Calculated properties

We ran PBEsol on a neutral vacant Ru site (site 2 of 3) in Ru5CuAl6 (space group Cmmm) (24-atom supercell) and found that its DOS near EF (about ±0.4 eV) is 0.417 states/eV per atom.

When W2Mo5 (space group C2/m) is calculated with r2SCAN, the DOS near EF (about ±0.4 eV) is 0.531 states/eV per atom.

We ran PBEsol on Li on the Au site (site 1 of 2) in AuSn2In2 (space group C2) (1 in every 6 substituted) and found that its DOS near EF (about ±0.4 eV) is 0.416 states/eV per atom.

We ran PBE on Au on the Pt site in FeCoPtNi (space group Pmmm) (12.5% Au-doped, -1% (001) epitaxial strain ({001} in tetragonal indexing)) and found that its DOS near EF (about ±0.4 eV) is 0.806 states/eV per atom, its spin polarisation in the vicinity of the Fermi level is -48.77 %, its total spin moment ms of the cell is 44.68 Bohr magnetons and its largest single-site spin moment (m_max) is 2.907 Bohr magnetons.

We ran LDA on NaBi (space group P4/mmm) and found that its DOS near EF (about ±0.4 eV) is 0.398 states/eV per atom.

When Ga substituting for Al in RuAl (space group P4/mmm) (under +3% of biaxial strain in the (001) plane, 12.5% Ga) is calculated with LDA, the DOS near EF (about ±0.4 eV) is 0.742 states/eV per atom.

When Sb substituting for Si (site 1 of 3) in TaSi3C2Ge2 (space group Cm) (1 in 9) is calculated with PBEsol, the DOS near EF (about ±0.4 eV) is 0.209 states/eV per atom.

When TiMo3N4 (space group P-6m2) is calculated with AM05, the DOS near EF (about ±0.4 eV) is 0.429 states/eV per atom.

We ran PBE on Hf2Mo2C3 (space group R3m) and found that its DOS near EF (about ±0.4 eV) is 0.442 states/eV per atom.

We ran r2SCAN on ZrTe2 (space group P-3m1) and found that its DOS near EF (about ±0.4 eV) is 0.287 states/eV per atom.

When vanadium on the Nb site in NbSi2 (space group P3112) (1 in every 9 substituted) is calculated with PBE, the DOS near EF (about ±0.4 eV) is 0.344 states/eV per atom.

We ran PBE on Zn on the Ni site in NiCuAl (space group P3m1) (1 in every 9 substituted) and found that its DOS near EF (about ±0.4 eV) is 0.554 states/eV per atom.

When TaGaP (space group P-62m) is calculated with PBE, the DOS near EF (about ±0.4 eV) is 0.479 states/eV per atom.

When W3VS8 (space group Pmm2) is calculated with GFN1-xTB (tight binding) (remark: doubtful: it relaxed to a cell whose proportions differ from the given one's by over 8%), the DOS near EF (about ±0.4 eV) is 0.382 states/eV per atom.

We ran vdW-DF-cx on In5Bi (space group R-3m) and found that its DOS near EF (about ±0.4 eV) is 0.388 states/eV per atom.

We ran PBE on neutral C at an interstitial site in AgAl3 (space group P4/mmm) (biaxially strained by -1% in the (001) plane, cell of 32 atoms) and found that its DOS near EF (about ±0.4 eV) is 0.307 states/eV per atom.

When Ba2RuNbO6 (space group P4/mmm) is calculated with revPBE, the DOS near EF (about ±0.4 eV) is 0.291 states/eV per atom, the spin polarisation in the vicinity of the Fermi level is -26.80 % and the largest single-site spin moment (m_max) is 0.937 Bohr magnetons.

When neutral antisite Ge on the Rh sublattice in B20-type RhGe (32-atom supercell) is calculated with PBEsol, the DOS near EF (about ±0.4 eV) is 0.398 states/eV per atom.

We ran PBE on the (11-20) surface of alpha-MnTe (space group P63/mmc) (8.4 Å film) (remark: not the ground state) and found that its DOS near EF (about ±0.4 eV) is 0.770 states/eV per atom, its spin polarisation in the vicinity of the Fermi level is 5.63 % and its largest single-site spin moment (m_max) is 3.929 Bohr magnetons.

When Sn on the In site (next to 1 P and 3 Sb) in In3PSb2 (space group P3m1) (1 in every 12 substituted) is calculated with PBE, the DOS near EF (about ±0.4 eV) is 0.126 states/eV per atom.

When Co on the Ni site (next to 1 Ag, 3 Cu, 6 Ni and 4 Sn) in Ni4AgCuSn2 (space group R-3m) (+1.6% (0001) biaxial strain ({111} of the parent cubic lattice), 6.25% Co-doped) is calculated with PW91, the DOS near EF (about ±0.4 eV) is 0.639 states/eV per atom, the spin polarisation in the vicinity of the Fermi level is -6.36 %, the total spin moment ms of the cell is 1.078 Bohr magnetons and the largest single-site spin moment (m_max) is 0.917 Bohr magnetons.

We ran PBE+D3 on SnGe (space group F-43m) and found that its DOS near EF (about ±0.4 eV) is 0.077 states/eV per atom.

We ran revPBE on TiCuAl4 (space group I-4m2) and found that its DOS near EF (about ±0.4 eV) is 0.445 states/eV per atom.

We ran PBE+D3(BJ) on a neutral Te-on-S antisite in TiSTe (space group P3m1) (27-atom cell) and found that its DOS near EF (about ±0.4 eV) is 0.448 states/eV per atom.